First-principles data

compound, symmetry, method, result
monoclinic silver palladium chromium oxide (AgPd2CrO4), #15, PBE+U, volume 13 Å³ per atom
cubic SbO2, #225, PBE+D3, density of states within about 0.2 eV of the Fermi level 0.507 states/eV per atom; mean Fermi velocity 3.600 10⁵ m/s; energy relative to the C2/c structure 382.4 meV/atom